DFT-r2SCAN run on Ba3NiTa2O9 (P-3m1, No. 164) (remark: doubtful) finished: direction-averaged hole mass m_h (harmonic mean) = 4.019 m_e
DFT-r2SCAN run on HfSnZr2O6Te2 (Fmm2, No. 42) (remark: doubtful) finished: DOS within ~0.4 eV of E_F = 0.108 states/eV per atom